Computed values

Crystal, Symmetry, Functional, ΔE_mix vs. C2/c SrPt4Sb6 and C2/c SrPt4P6 [meV/atom]
triclinic Sr2Pt8SbP11, "P1, #1", r²SCAN, 41.35